Computed values

## elementary step Ti(N(CH3)2)(NH2)* → Ti(NH2)* + N(CH3)2* over N–Ti-terminated TiN(100)
rev-vdW-DF2 results
Ti-N bond length in the transition state (breaking bond): 3.61 Å
imaginary frequency of the transition state (magnitude, rigid slab): 16 1/cm
net Bader charge of the adsorbate at the transition state: -0.30 e
zero-point energy correction to the forward activation energy: -0.04 eV